{"compound": "β-Si3N4(0001) with 6.0 NH2 and 6.0 NH per nm²", "system": "surface N atom (bonded to H and Si, and to Hf of the adsorbate; accepting an H bond from N; 0.1 Å above the adsorbate-free surface's top heavy atom) beside the adsorbed product of the step N-H* + Hf(NEtMe)4 → N-Hf(NEtMe)3* + HNEtMe, coverage 0.67 per nm²", "method": "r2SCAN ΔSCF on r2SCAN+rVV10 geometries", "remark": "its lab check passed, but had no case like this; the product may have lower forms", "E_B(N 1s) (adsorbate-free surface E_vac = 0, calibrated to one experimental line) [eV]": 400.27, "N 1s chemical shift referenced to the substrate's own N 1s line [eV]": -0.15, "initial-state contribution to the N 1s core-level shift relative to the substrate peak [eV]": -0.18, "relaxation contribution to the N 1s chemical shift with respect to the substrate peak [eV]": 0.03}